Calculated properties

compound & functional & remark & result \\
\hline
amorphous Ge50Te27S23 & r2SCAN+rVV10 & a learned potential made the glass & mass per unit volume 4.812 g cm⁻³; Young's modulus (Y) 33.8 GPa; mean coordination number (MCN) 2.99; average bond length d$_{avg}$ 2.543 Å; energy of formation -0.0401 eV atom⁻¹ \\
silicon aluminum calcium oxynitride glass (Al/(Si+Al+Ca) = 0.33, Ca/(Si+Al+Ca) = 0.17, N/(N+O) = 0.3) & r2SCAN & a learned potential made the glass & ε$_{s}$ 8.29 \\